At the r²SCAN level, tetragonal ZnCN2 (space group I-42d) shows a first-neighbor distance r(C–N) of 1.22 Å and a first-neighbor distance r(Zn–N) of 1.98 Å.